Relaxed structures from a DFT study of an O vacancy near the interface of amorphous Al2O3 on amorphous SiO2

They can include metastable forms and reference structures, such as a clean host or a free molecule. Learned potentials proposed many of the starting structures, and made any amorphous part.

A periodic cell (Al104O295Si70, charge +2), relaxed in HSE06:
469
Lattice="11 11 0 -11 11 0 0 0 24.3453" pbc="T T T"
Al 5.418 12.12 0.029
Al 2.318 19.488 0.008
Al 2.514 2.924 0.142
Al 2.406 8.474 0.066
Al -5.62 12.001 0.133
Al 2.466 13.902 0.111
O 2.928 6.367 0.24
Si -3.894 7.41 0.25
O 2.83 17.353 0.176
Si 7.094 7.449 0.285
O 4.193 8.834 0.317
O 1 12.963 0.327
O 1.032 1.988 0.356
Si -2.137 5.145 0.426
O -6.864 8.734 0.362
O 4.054 13.169 0.449
Si -2.131 16.193 0.433
O -6.891 13.183 0.49
O -8.652 10.339 0.597
O 2.328 10.35 0.577
Al 5.959 15.789 0.579
Al -5.015 15.869 0.616
Al 0.783 11.233 0.729
Al -10.146 11.266 0.806
Al -0.516 13.823 0.826
Al -0.504 2.816 0.871
O -3.388 4.375 1.161
O -4.957 6.529 1.158
O 6.026 6.587 1.21
O -1.506 12.484 1.192
O 9.431 12.552 1.248
O -3.366 15.384 1.173
Al -1.193 18.829 1.232
Al -1.186 7.753 1.289
O -2.934 8.3 1.257
O 8.048 8.332 1.295
O -1.456 6.015 1.646
Al -7.197 10.039 1.608
Al 3.814 10.16 1.553
O -1.435 17.086 1.63
O 1.891 8.041 1.706
O -5.885 11.207 1.74
O 5.184 11.288 1.659
O 2.608 14.658 1.745
O 1.804 19.034 1.655
O 2.645 3.672 1.777
Al 2.352 17.363 1.895
Al 2.394 6.362 1.953
Al 4.143 13.916 2.145
O -5.572 15.128 2.094
O 5.408 15.076 2.068
Al -6.816 13.945 2.181
O -0.078 3.558 2.409
O -0.105 14.569 2.379
O -10.384 10.907 2.546
O 0.582 10.867 2.49
O -0.484 8.53 2.625
Al -2.506 12.26 2.551
Al 8.51 12.278 2.636
O -0.511 19.573 2.605
Al -3.609 9.098 2.836
O -3.526 10.839 2.778
O 7.483 10.855 2.811
O 1.193 5.549 2.933
Al -5.582 6.78 2.883
O -5.209 8.46 2.942
Al 7.393 9.114 2.873
Al 1.256 9.219 2.871
O 1.2 16.546 2.938
Al 1.228 20.221 2.866
Al -3.884 4.121 2.999
Al -0.683 5.147 3.004
Al 5.425 6.8 2.959
O 5.799 8.476 3.023
Al -3.882 15.122 3.011
Al -0.685 16.172 2.977
O 3.082 9.952 3.14
O -3.921 13.277 3.08
O 7.078 13.287 3.114
O 3.671 17.454 3.12
Al 1.532 3.705 3.191
O 3.681 6.462 3.215
O -7.954 9.881 3.177
Al 5.919 11.884 3.248
Al 1.5 14.678 3.162
Al -5.083 11.868 3.262
O -6.592 12.996 3.642
O 4.381 12.972 3.609
O -2.254 4.391 3.701
O -2.247 15.403 3.689
O 1.645 2.029 3.925
O -4.652 5.62 3.894
Al 0.288 11.879 3.909
O 1.624 12.995 3.878
Al 0.317 0.904 3.972
O -1.43 12.358 3.962
O 9.589 12.358 4.032
O -4.643 16.618 3.952
O -2.619 8.395 4.084
O 8.387 8.407 4.112
O -0.832 6.268 4.334
Al -0.803 7.998 4.344
O -0.837 17.285 4.315
Al -0.816 19.015 4.333
O 2.766 4.09 4.443
O 2.74 15.058 4.409
O 0.987 8.575 4.514
O 0.952 19.596 4.505
Al -7.159 10.311 4.68
Al 3.859 10.312 4.665
O -5.468 10.831 4.676
O 5.541 10.857 4.675
Al 3.005 16.755 4.682
Al 3.038 5.769 4.793
Al 3.124 13.334 4.96
Al -7.857 13.36 5.003
Al -1.875 16.203 5.333
Al -1.882 5.192 5.351
O 0.222 10.901 5.449
Al -1.622 13.374 5.398
O -0.143 14.29 5.412
Al -1.607 2.376 5.466
O -0.146 3.312 5.462
O -10.758 10.916 5.498
O -7.449 8.829 5.617
O 3.561 8.829 5.605
O -8.022 11.548 5.616
O 2.969 11.544 5.594
Al -4.806 5.953 5.718
O 4.377 16.699 5.737
Al -3.134 8.21 5.786
Al 7.893 8.222 5.817
Al -4.78 16.948 5.778
O 4.401 5.739 5.85
Al 1.866 19.363 5.938
O -3.026 6.391 5.981
Al 1.882 8.345 5.962
O -2.992 17.396 6.023
O 1.962 17.609 6.001
O -2.636 3.66 6.096
O 1.991 6.607 6.129
O -3.05 10.027 6.108
O 7.977 10.044 6.13
O -2.63 14.661 6.071
O -4.921 7.732 6.159
O 6.114 7.736 6.185
O -1.174 8.348 6.183
Al -4.513 11.029 6.216
Al 6.502 11.037 6.215
O -1.159 19.339 6.199
Al -1.331 10.419 6.422
Al 9.692 10.441 6.467
Al -9.407 11.158 6.624
Al 1.57 11.156 6.574
O -4.45 12.674 6.562
O 6.543 12.676 6.589
O -0.716 5.494 6.735
O -1.543 12.225 6.722
O -7.494 13.984 6.705
O 3.502 13.966 6.677
O -0.675 16.483 6.702
O 9.474 12.239 6.792
Al -6.285 8.543 6.893
Al 4.728 8.54 6.877
Al -0.056 14.906 7.016
O -4.915 15.596 7.027
O 6.062 15.608 6.977
Al -0.055 3.937 7.066
Al -3.916 14.165 7.139
Al 7.062 14.181 7.143
Al 4.309 15.561 7.181
Al 4.325 4.562 7.281
O -5.413 10.01 7.274
O 5.598 10.007 7.259
O -9.313 9.5 7.363
O 1.688 9.522 7.352
Al -1.19 6.924 7.615
Al -1.184 17.901 7.598
O 1.262 1.461 7.739
O 1.517 4.244 7.713
O 1.241 12.448 7.711
O 1.514 15.238 7.676
Al 1.795 16.952 7.655
Al 1.823 5.954 7.831
O -0.91 10.478 8.166
O 10.133 10.477 8.204
Al 2.488 13.826 8.22
O 3.493 16.938 8.192
Al 2.497 2.825 8.267
O 3.517 5.873 8.349
Al -0.542 12.302 8.294
Al -0.502 1.319 8.358
O -0.9 3.121 8.425
O -0.901 14.094 8.363
O 0.453 6.968 8.477
O -2.25 8.117 8.517
O -7.011 8.745 8.534
O 4.001 8.753 8.524
O 0.495 17.905 8.453
O -2.202 19.101 8.538
O -2.32 5.694 8.736
O -2.297 16.677 8.7
Al -8.588 9.352 9.036
Al 2.425 9.367 9.006
Al -5.31 9.607 9.009
Al 5.729 9.581 8.987
O -3.684 14.266 8.951
O 7.273 14.292 8.951
O -6.774 14.62 9
O 4.209 14.714 8.981
Al -2.093 9.711 9.211
Al 8.958 9.692 9.24
Al -2.11 4.042 9.332
O 7.334 10.35 9.324
Al -2.072 15.033 9.299
Al -3.265 6.999 9.403
O -3.701 10.393 9.351
Al -3.24 17.98 9.391
O -4.785 7.914 9.624
O 6.233 7.885 9.613
O 5.076 11.099 9.719
O -5.973 11.081 9.769
O 1.963 13.7 9.923
Al -5.197 14.615 9.858
Al 5.777 14.628 9.881
Al 3.758 16.454 9.925
O 1.925 2.726 9.966
O -8.602 10.819 10.001
O 2.424 10.837 10
Al 3.7 5.326 10.132
O -0.17 1.026 10.191
O 1.745 5.448 10.206
O -0.233 12.017 10.153
Al 0.748 17.783 10.219
Al 0.675 6.874 10.253
O 1.896 8.208 10.315
O 1.897 16.396 10.262
O 1.897 19.159 10.347
O -5.404 16.258 10.412
O 5.601 16.291 10.386
Al 6.693 11.595 10.51
Al -4.371 11.609 10.578
Al 1.5 12.213 10.704
O -1.478 9.826 10.816
Al -9.434 12.232 10.823
O -1.522 4.137 10.947
O 9.525 9.858 10.856
O 8.293 12.217 10.889
O -1.361 15.099 10.866
O -2.747 12.158 11.029
O -3.23 6.747 11.141
O 4.009 6.872 11.113
Al -7.025 10.782 11.145
Al 4.037 10.783 11.08
O -5.116 13.383 11.148
O -3.184 17.683 11.111
O 4.027 17.877 11.064
Al 5.875 6.921 11.2
Al -5.136 6.966 11.216
O -0.68 7.218 11.224
Si -1.375 11.36 11.22
Si 9.646 11.408 11.204
O 5.917 13.396 11.175
O -0.618 18.144 11.161
Al 1.524 3.953 11.305
Al 1.651 14.897 11.319
Si 2.934 7.967 11.624
O 3.294 4.158 11.742
Si 2.936 18.927 11.657
O 3.662 9.322 11.923
O 5.881 10.812 11.933
O 3.327 14.863 11.938
O -7.371 9.293 11.95
O -5.243 10.877 11.994
O -7.95 11.973 12.074
O 3.241 11.959 12.119
O 0.975 13.284 12.135
Si -1.892 17.974 12.109
O 0.892 2.382 12.195
Si -1.965 7.068 12.159
O -3.516 14.985 12.335
Si -1.926 15.22 12.363
Si -2.004 4.288 12.465
O -3.607 4.031 12.557
O 0.843 4.957 12.604
O 0.929 15.84 12.643
O -0.758 11.546 12.714
O 10.139 11.638 12.722
Si 6.375 13.83 12.721
Si -4.649 13.932 12.665
O 2.001 7.359 12.773
O -5.011 7.721 12.803
O 6.055 7.698 12.761
O 2.128 18.207 12.839
O -1.714 16.661 13.029
O -1.824 5.758 13.096
O -2.348 19.137 13.123
O -2.451 8.254 13.151
Si -0.22 12.985 13.213
Si -0.27 2.031 13.308
Si 3.629 4.004 13.344
O -1.352 14.077 13.315
O -1.342 3.204 13.431
O -5.773 14.82 13.415
Si 6.236 11.078 13.484
O 6.951 12.538 13.514
Si 3.617 14.789 13.499
Si 1.579 5.988 13.56
Si -4.984 11.21 13.554
O -4.226 12.655 13.57
O 5.171 14.426 13.65
Si 1.653 16.855 13.628
Si 3.405 11.768 13.688
Si -7.831 12.077 13.709
Si 7.159 8.263 13.773
Si -3.95 8.391 13.797
O -7.974 13.655 14.035
O 2.962 5.277 14.111
O 7.021 9.864 14.127
O -4.189 9.969 14.179
O 4.803 11.287 14.243
O -6.432 11.461 14.224
O 2.972 13.35 14.322
O 2.977 16.048 14.266
O -8.972 11.166 14.384
O 2.2 11.116 14.541
O 0.561 6.507 14.713
O 0.309 12.949 14.748
O 0.104 1.764 14.85
O 0.713 17.35 14.817
O 7.076 7.508 15.198
O -3.982 7.645 15.253
Si 1.726 12.499 15.251
Si -10.021 11.601 15.535
O 0.12 21.367 16.07
Si 0.003 6.495 16.196
Si 0.028 17.478 16.253
O -1.108 5.25 16.409
O -1.082 16.327 16.488
O -0.633 18.938 16.459
O -0.74 7.839 16.717
O -9.198 12.234 16.748
Si 6.896 7.589 16.79
Si -4.158 7.767 16.835
O 1.943 12.518 16.791
Si -2.486 5.147 17.142
O 1.213 6.186 17.173
O 5.424 7.089 17.212
O 7.129 9.159 17.233
Si -0.293 20.317 17.225
O -5.574 7.2 17.32
O -3.075 3.715 17.414
O -3.212 6.493 17.439
O -3.819 9.263 17.362
O 8.06 11.925 17.364
O 1.168 17.322 17.375
O -3.193 17.466 17.5
O 1.64 3.685 17.66
Si -2.105 16.313 17.75
O -2.631 11.915 17.803
O 3.215 8.123 17.857
O -2.663 14.773 17.863
O 1.72 14.811 17.869
Si 1.849 2.146 18.049
O -7.664 8.455 17.993
Si 7.939 10.36 17.971
O 9.45 9.858 18.064
Si 1.901 5.169 18.207
Si 1.91 13.271 18.223
O 3.469 5.529 18.255
Si 4.256 6.955 18.28
Si -0.617 8.409 18.259
Si -3.02 10.378 18.301
Si 7.866 13.268 18.27
O 0.832 20.102 18.341
Si -6.761 7.169 18.396
O 0.818 9.068 18.42
Si 1.85 16.325 18.421
O 3.406 16.772 18.416
O -1.663 9.57 18.59
Si -2.848 13.352 18.634
O -7.705 12.956 18.742
Si 2.327 8.955 18.9
O 2.855 10.458 18.937
Si -8.741 9.066 19.038
O 3.319 13.011 18.966
O 6.42 13.078 18.968
O 0.73 1.637 19.12
O 0.771 12.572 19.137
O -1.326 16.844 19.066
O -4.376 13.188 19.174
O -0.799 7.148 19.253
O -2.04 2.477 19.445
O 7.234 10.614 19.413
O -8.356 10.534 19.517
O 1.134 5.362 19.62
O -3.922 10.631 19.625
O 4.73 7.18 19.826
O 1.089 16.341 19.849
O -6.233 7.324 19.929
Si 3.356 11.657 19.866
O -1.863 13.405 19.932
Si 6.325 11.814 20.014
Si -7.701 11.919 19.985
O -1.446 4.892 20.199
Si -0.229 5.992 20.233
Si -4.674 11.962 20.201
O 2.423 8.191 20.331
O 4.839 11.309 20.274
O 2.322 19.065 20.315
O -6.215 11.629 20.414
Si -0.404 16.724 20.391
Si -1.559 3.366 20.739
Si 0.784 12.24 20.746
Si 0.764 1.624 20.755
Si -7.357 7.531 21.095
Si 3.725 7.537 21.062
O 2.329 11.861 21.112
O -8.65 12.575 21.147
O -0.074 2.93 21.21
O -0.232 11.093 21.206
Si -1.26 14.033 21.313
O -1.19 15.623 21.274
O 6.781 12.294 21.437
O -0.266 17.981 21.356
O 0.075 0.376 21.463
O 0.288 13.571 21.492
O -4.216 12.418 21.646
O 0.052 6.462 21.73
O 3.404 6.24 21.95
O 3.35 17.193 21.918
O -2.586 3.174 21.976
O 4.399 8.665 22
O -0.935 8.816 22.027
O -6.789 8.656 22.097
O -1.114 20.234 22.081
Si -0.936 10.364 22.486
Si 10.132 10.732 22.616
Si 7.733 12.816 22.601
O -2.101 13.5 22.578
Si -0.127 19.028 22.576
Si 0.101 7.762 22.698
O -2.443 10.899 22.74
O 8.835 11.667 22.792
O 1.6 8.298 22.922
Si -3.184 12.332 22.866
O 1.417 19.396 22.903
O 2.459 15.072 23.232
O 2.498 4.11 23.274
Si 3.448 5.399 23.331
Si 5.096 9.223 23.317
O 5.234 10.792 23.314
Si 3.393 16.368 23.304
Si -5.978 9.159 23.367
O -5.872 10.727 23.367
O -4.579 8.35 23.516
O 6.481 8.409 23.534
O -6.024 15.928 23.612
O 4.922 15.918 23.601
O -2.982 6.251 23.885
O -0.16 10.484 23.872
O 6.802 13.066 23.9
O -3.062 17.244 23.914
O -0.69 18.516 23.995
O -0.215 21.54 24.06
O -1.094 4.114 24.199
O -0.449 7.429 24.16
O -4.037 12.612 24.204
O -1.041 15.203 24.234

A periodic cell (Al104O295Si70, charge +1, net moment 1 μB), relaxed in HSE06:
469
Lattice="11 11 0 -11 11 0 0 0 24.3453" pbc="T T T"
Al 5.4 12.103 0.038
Al 2.322 19.465 0.005
Al 2.513 2.916 0.14
Al 2.414 8.471 0.084
Al -5.621 11.996 0.125
Al 2.466 13.905 0.119
O 2.914 6.369 0.244
Si -3.881 7.413 0.247
O 2.832 17.354 0.172
Si 7.096 7.451 0.287
O 4.2 8.82 0.324
O 1.003 12.966 0.341
O 1.034 1.977 0.358
Si -2.121 5.149 0.422
O -6.862 8.727 0.359
Si -2.133 16.192 0.436
O -6.891 13.179 0.488
O 4.045 13.163 0.463
O -8.66 10.326 0.592
O 2.34 10.35 0.599
Al 5.971 15.784 0.57
Al -5.02 15.87 0.616
Al 0.8 11.232 0.738
Al -10.156 11.253 0.792
Al -0.518 13.822 0.829
Al -0.496 2.816 0.869
O -3.375 4.374 1.152
O -4.942 6.526 1.152
O 6.029 6.588 1.214
O -1.517 12.494 1.2
O 9.437 12.553 1.243
O -3.372 15.382 1.172
Al -1.188 18.816 1.235
Al -1.169 7.756 1.289
O -2.921 8.304 1.255
O 8.056 8.329 1.296
Al -7.202 10.037 1.597
Al 3.824 10.143 1.568
O -1.449 17.079 1.644
O -1.453 6.021 1.65
O 1.907 8.044 1.728
O -5.886 11.203 1.736
O 5.184 11.278 1.671
O 2.615 14.674 1.749
O 1.812 19.025 1.659
O 2.643 3.663 1.779
Al 2.357 17.353 1.894
Al 2.394 6.361 1.96
Al 4.148 13.922 2.147
O -5.575 15.127 2.095
O 5.419 15.076 2.062
Al -6.816 13.94 2.177
O -0.075 3.555 2.413
O -0.102 14.567 2.383
O -10.384 10.899 2.54
O 0.586 10.872 2.5
O -0.476 8.534 2.632
Al -2.509 12.261 2.559
Al 8.513 12.278 2.629
O -0.505 19.564 2.606
Al -3.602 9.095 2.833
O -3.526 10.838 2.78
O 7.489 10.854 2.813
O 1.197 5.545 2.941
Al -5.575 6.775 2.875
O -5.2 8.453 2.94
Al 7.399 9.113 2.872
Al 1.262 9.224 2.883
O 1.199 16.547 2.941
Al 1.233 20.215 2.863
Al -3.878 4.122 2.993
Al -0.68 5.147 3.004
Al 5.427 6.8 2.961
O 5.804 8.477 3.025
Al -3.883 15.12 3.009
Al -0.687 16.167 2.982
O -3.926 13.275 3.084
O 7.083 13.288 3.114
O 3.676 17.448 3.119
Al 1.532 3.701 3.195
O 3.684 6.458 3.22
O -7.95 9.879 3.173
O 3.087 9.952 3.155
Al 5.923 11.886 3.249
Al 1.503 14.682 3.165
Al -5.086 11.863 3.258
O -6.593 12.991 3.64
O 4.387 12.981 3.613
O -2.25 4.391 3.7
O -2.249 15.397 3.695
O 1.644 2.025 3.931
O -4.65 5.617 3.892
Al 0.289 11.885 3.913
O 1.628 12.999 3.882
Al 0.318 0.898 3.964
O -1.431 12.359 3.969
O 9.594 12.36 4.026
O -4.641 16.618 3.952
O -2.613 8.398 4.085
O 8.392 8.406 4.113
O -0.828 6.27 4.334
Al -0.799 8 4.348
O -0.836 17.28 4.319
Al -0.811 19.01 4.335
O 2.767 4.087 4.446
O 2.74 15.063 4.414
O 0.99 8.576 4.525
O 0.957 19.594 4.505
Al -7.157 10.307 4.677
Al 3.864 10.315 4.676
O -5.467 10.829 4.675
O 5.546 10.862 4.68
Al 3.008 16.759 4.686
Al 3.037 5.766 4.799
Al 3.128 13.339 4.964
Al -7.854 13.357 5.004
Al -1.873 16.2 5.338
Al -1.878 5.194 5.35
Al -1.621 13.374 5.405
O -0.142 14.291 5.417
Al -1.602 2.383 5.457
O -0.147 3.33 5.454
O -10.755 10.913 5.494
O 0.224 10.907 5.453
O -7.447 8.828 5.618
O 3.566 8.83 5.612
O -8.019 11.545 5.615
O 2.974 11.549 5.6
Al -4.802 5.955 5.715
O 4.381 16.704 5.74
Al -3.13 8.212 5.787
Al 7.898 8.221 5.817
Al -4.778 16.948 5.778
O 4.404 5.737 5.852
Al 1.868 19.364 5.941
O -3.025 6.393 5.975
Al 1.887 8.344 5.971
O -2.991 17.395 6.023
O 1.965 17.61 6.009
O -2.635 3.662 6.092
O 1.996 6.607 6.141
O -3.047 10.031 6.108
O 7.982 10.046 6.128
O -2.627 14.661 6.078
O -4.918 7.735 6.16
O 6.118 7.736 6.184
O -1.172 8.352 6.185
Al -4.511 11.029 6.214
Al 6.509 11.04 6.219
O -1.156 19.335 6.199
Al -1.328 10.421 6.427
Al 9.695 10.447 6.464
Al -9.406 11.158 6.622
Al 1.572 11.16 6.577
O -4.448 12.674 6.558
O 6.549 12.678 6.6
O -0.716 5.501 6.736
O -1.541 12.228 6.73
O -7.49 13.981 6.705
O 3.507 13.97 6.679
O -0.674 16.482 6.707
O 9.482 12.245 6.783
Al -6.282 8.545 6.895
Al 4.735 8.539 6.881
Al -0.05 14.907 7.02
O -4.913 15.595 7.026
O 6.066 15.61 6.975
Al -0.05 3.945 7.062
Al -3.915 14.164 7.142
Al 7.069 14.185 7.147
Al 4.314 15.565 7.186
Al 4.328 4.561 7.284
O -5.409 10.013 7.275
O 5.606 10.006 7.259
O -9.313 9.503 7.364
O 1.692 9.528 7.354
Al -1.186 6.928 7.623
Al -1.181 17.902 7.603
O 1.264 1.465 7.733
O 1.523 4.246 7.708
O 1.245 12.455 7.711
O 1.519 15.241 7.678
Al 1.8 16.956 7.667
Al 1.828 5.955 7.853
O -0.905 10.48 8.171
O 10.134 10.484 8.2
Al 2.496 13.83 8.225
O 3.499 16.941 8.197
Al 2.5 2.826 8.268
Al -0.536 12.305 8.302
Al -0.498 1.326 8.356
O -0.897 3.127 8.418
O 3.527 5.873 8.354
O -0.896 14.098 8.368
O 0.455 6.974 8.48
O -2.251 8.124 8.515
O -7.013 8.751 8.533
O 4.007 8.758 8.524
O 0.495 17.908 8.458
O -2.199 19.105 8.539
O -2.319 5.701 8.733
O -2.297 16.682 8.704
Al -8.586 9.36 9.041
Al 2.432 9.375 9.005
Al -5.307 9.613 9.011
Al 5.735 9.587 8.989
O -3.681 14.268 8.951
O 7.28 14.301 8.954
O -6.768 14.617 8.997
O 4.214 14.715 8.98
Al -2.09 9.715 9.217
Al 8.961 9.699 9.239
Al -2.101 4.05 9.335
O 7.338 10.357 9.321
Al -2.071 15.036 9.3
Al -3.266 7.005 9.403
O -3.697 10.398 9.355
Al -3.236 17.987 9.397
O -4.787 7.918 9.615
O 6.238 7.891 9.617
O 5.081 11.109 9.711
O -5.971 11.087 9.768
O 1.967 13.706 9.925
Al -5.195 14.619 9.859
Al 5.783 14.635 9.885
Al 3.761 16.459 9.933
O 1.923 2.736 9.963
O -8.6 10.83 9.997
O 2.431 10.847 9.992
Al 3.702 5.329 10.141
O -0.165 1.031 10.185
O 1.744 5.457 10.192
O -0.223 12.023 10.158
Al 0.747 17.791 10.227
Al 0.675 6.885 10.261
O 1.903 8.216 10.305
O 1.895 16.403 10.258
O 1.896 19.166 10.349
O -5.4 16.261 10.412
O 5.599 16.298 10.384
Al 6.697 11.607 10.508
Al -4.368 11.615 10.583
Al 1.513 12.22 10.715
O -1.471 9.837 10.818
Al -9.431 12.243 10.828
O -1.497 4.144 10.941
O 9.531 9.862 10.852
O 8.301 12.22 10.881
O -1.366 15.105 10.869
O -2.742 12.166 11.026
O -3.234 6.753 11.135
O 4.016 6.878 11.107
Al -7.02 10.793 11.148
Al 4.046 10.793 11.073
O -5.114 13.391 11.148
O -3.183 17.691 11.116
O 4.026 17.885 11.065
Al 5.878 6.925 11.207
Al -5.132 6.977 11.22
O -0.691 7.239 11.207
Si -1.369 11.369 11.223
Si 9.653 11.413 11.201
O 5.919 13.395 11.17
O -0.621 18.152 11.168
Al 1.515 3.966 11.307
Al 1.652 14.905 11.32
Si 2.94 7.974 11.616
O 3.291 4.169 11.735
Si 2.937 18.934 11.661
O -7.375 9.304 11.947
O 3.672 9.329 11.909
O 5.883 10.818 11.925
O 3.329 14.879 11.934
O -5.249 10.894 11.995
O -7.951 11.982 12.073
O 3.232 11.967 12.104
O 0.977 13.297 12.137
Si -1.894 17.981 12.12
O 0.893 2.391 12.193
Si -1.967 7.081 12.157
O -3.52 14.994 12.339
Si -1.93 15.226 12.366
O -3.598 4.035 12.517
Si -1.993 4.297 12.461
O 0.845 4.978 12.6
O 0.927 15.852 12.637
O -0.752 11.556 12.717
O 10.152 11.637 12.716
Si 6.387 13.839 12.717
Si -4.656 13.942 12.668
O 2 7.368 12.751
O -5.015 7.748 12.79
O 6.056 7.693 12.772
O 2.124 18.215 12.84
O -1.715 16.665 13.033
O -1.812 5.767 13.076
O -2.458 8.267 13.139
O -2.354 19.138 13.138
Si -0.217 12.995 13.218
Si -0.268 2.034 13.31
Si 3.618 4.02 13.342
O -1.354 14.082 13.316
O -1.345 3.197 13.415
O -5.782 14.833 13.409
Si 6.237 11.086 13.479
O 6.959 12.541 13.502
Si 3.626 14.801 13.496
Si 1.565 6.015 13.571
Si -4.985 11.217 13.558
O -4.231 12.667 13.571
O 5.178 14.433 13.635
Si 1.651 16.862 13.63
Si 3.402 11.784 13.676
Si -7.836 12.086 13.712
Si 7.153 8.264 13.792
Si -3.953 8.393 13.809
O -7.979 13.666 14.029
O 2.957 5.294 14.103
O 7.013 9.87 14.124
O -4.182 9.983 14.169
O 4.8 11.299 14.226
O -6.435 11.475 14.223
O 2.976 13.36 14.314
O 2.977 16.056 14.261
O -8.974 11.168 14.379
O 2.196 11.127 14.522
O 0.572 6.578 14.704
O 0.108 1.76 14.847
O 0.314 12.967 14.75
O 0.704 17.343 14.817
O 7.063 7.525 15.222
O -3.998 7.65 15.241
Si 1.729 12.503 15.25
Si -10.026 11.592 15.537
O 0.109 21.357 16.064
O -1.247 5.303 16.183
Si -0.107 6.465 16.154
Si 0.018 17.47 16.256
O -1.102 16.326 16.484
O -0.636 18.932 16.459
O -0.757 7.847 16.74
Si 6.871 7.591 16.819
Si -4.114 7.686 16.844
O -9.195 12.207 16.752
O 1.953 12.505 16.787
O 1.107 6.134 17.148
O 5.393 7.077 17.214
Si -0.301 20.312 17.228
O -3.12 3.666 17.305
O -5.584 7.181 17.288
O 7.113 9.152 17.28
Si -2.308 5.117 17.424
O -3.831 9.229 17.352
O 8.062 11.913 17.404
O 1.157 17.301 17.374
O -3.199 6.484 17.451
O -3.22 17.449 17.509
O 1.59 3.65 17.657
O 3.171 8.108 17.847
O -2.659 11.89 17.801
Si -2.122 16.301 17.75
O -2.666 14.755 17.863
O 1.707 14.791 17.863
O -7.681 8.412 17.977
Si 7.937 10.367 18.007
Si 1.815 2.122 18.055
O 9.444 9.834 18.074
Si 1.815 5.15 18.183
O 3.392 5.518 18.218
Si 1.909 13.254 18.223
Si 7.843 13.326 18.235
Si 4.201 6.928 18.26
Si -0.645 8.392 18.279
Si -3.054 10.337 18.29
O 0.831 20.098 18.338
Si -6.748 7.141 18.368
O 0.786 9.082 18.442
Si 1.85 16.305 18.414
O 3.403 16.747 18.415
O -1.688 9.562 18.622
Si -2.86 13.325 18.627
O -7.743 12.956 18.765
Si 2.298 8.954 18.892
O 2.851 10.452 18.911
Si -8.736 9.042 19.024
O 3.314 13.003 18.971
O 6.404 13.061 18.96
O 0.697 1.575 19.111
O 0.767 12.549 19.13
O -1.335 16.834 19.064
O -4.386 13.186 19.177
O -0.795 7.177 19.333
O -2.097 2.548 19.47
O -8.322 10.504 19.495
O 7.253 10.605 19.463
O 1.081 5.323 19.616
O -3.974 10.617 19.606
O 4.689 7.138 19.808
O 1.085 16.318 19.842
O -6.237 7.31 19.912
Si 3.361 11.636 19.853
O -1.868 13.379 19.925
Si 6.325 11.819 20.014
Si -7.726 11.903 19.994
Si -4.693 11.954 20.195
Si -0.241 5.993 20.283
O 2.419 8.211 20.334
O 4.841 11.28 20.257
O 2.317 19.056 20.315
O -6.238 11.667 20.45
Si -0.406 16.7 20.383
O -1.462 4.938 20.475
Si 0.712 1.569 20.745
Si 0.786 12.215 20.739
Si -1.586 3.369 20.79
Si -7.354 7.519 21.076
Si 3.71 7.529 21.05
O 2.328 11.833 21.102
O -0.096 2.877 21.214
O -0.235 11.08 21.22
O -8.705 12.506 21.157
Si -1.259 14.007 21.299
O -1.196 15.598 21.263
O 0.004 0.321 21.442
O -0.257 17.944 21.365
O 6.722 12.316 21.457
O 0.291 13.553 21.479
O -4.204 12.398 21.637
O 0.167 6.494 21.75
O 3.351 17.185 21.912
O 3.382 6.242 21.954
O 4.421 8.636 21.992
O -2.574 3.114 22.054
O -6.784 8.637 22.092
O -0.937 8.807 22.072
O -1.142 20.172 22.111
Si -0.936 10.358 22.504
Si 10.086 10.683 22.615
Si 7.705 12.769 22.622
O -2.091 13.484 22.576
Si -0.124 18.989 22.584
Si 0.144 7.779 22.713
O -2.445 10.887 22.762
O 8.757 11.568 22.802
O 1.627 8.362 22.932
Si -3.183 12.322 22.862
O 1.414 19.383 22.905
O 2.458 15.071 23.237
O 2.495 4.107 23.281
Si 3.434 5.402 23.331
Si 5.089 9.212 23.313
O 5.199 10.783 23.319
Si 3.395 16.366 23.298
Si -5.978 9.15 23.36
O -5.88 10.72 23.366
O -4.573 8.351 23.518
O 6.486 8.42 23.543
O -6.035 15.938 23.617
O 4.922 15.914 23.603
O -2.958 6.262 23.884
O -0.16 10.498 23.891
O 6.794 13.03 23.939
O -3.062 17.245 23.916
O -0.664 18.467 24.012
O -0.233 21.528 24.054
O -1.066 4.127 24.208
O -0.383 7.43 24.186
O -4.042 12.613 24.196
O -1.042 15.203 24.239
